Computed values

Ca2MnPt2 [#71] by r²SCAN → E_form -0.86 eV per atom
YScO2 [#166] by r²SCAN → E_form -3.17 eV per atom
Y16CrSe15S16 [#8] by r²SCAN → E_form -1.96 eV per atom
Au3In20CrSe32 [#42] by r²SCAN+rVV10 → E_form -0.60 eV per atom
BaRhO3 [C2/m] by r²SCAN → E_form -1.86 eV per atom
Y3BiS6 [#11] by r²SCAN+rVV10 → E_form -1.91 eV per atom
Pd7Sn4 [#152] by r²SCAN → E_form -0.51 eV per atom
VNi4Ge [#12] by r²SCAN → E_form -0.23 eV per atom
Hf2WSi2 [P4/mbm] by r²SCAN → E_form -0.74 eV per atom
AgCdGaTe3 [#20] by r²SCAN+rVV10 → E_form -0.36 eV per atom
Ho2TaPt9 [#123] by r²SCAN → E_form -1.03 eV per atom
wurtz-stannite Ag2CdGeS4 by r²SCAN+rVV10 → E_form -0.43 eV per atom
HfPtAl [#190] by r²SCAN → E_form -1.12 eV per atom
LaNbSi3 [P63/mmc] by r²SCAN → E_form -0.68 eV per atom
ordered Cd0.5Zn0.5GeSb2 [#82] by r²SCAN+rVV10 → E_form 0.00 eV per atom
ilmenite-type MnGeO3 [R-3] by r²SCAN → E_form -1.89 eV per atom
Na2Sc3Te6 [#12], without spin polarization by r²SCAN+rVV10 → E_form -1.31 eV per atom
Ba16O15S [#229] by r²SCAN0 → E_form -2.70 eV per atom
Co2Ni4Cu [#166] by r²SCAN → E_form 0.02 eV per atom
Mg2Ag3Ga [#65] by r²SCAN → E_form -0.13 eV per atom
RhP3 [Im-3], no spin by r²SCAN → E_form -0.67 eV per atom
ε-TaN [#189] by r²SCAN+rVV10 → E_form -1.43 eV per atom [lab value: TaN (phase not stated): formation enthalpy = -58.2 kcal/mol (298 K)]
Ba3CuGa2 [#15] by GGA-PBEsol → E_form -0.27 eV per atom
Pd7In3 [#12] by r²SCAN → E_form -0.54 eV per atom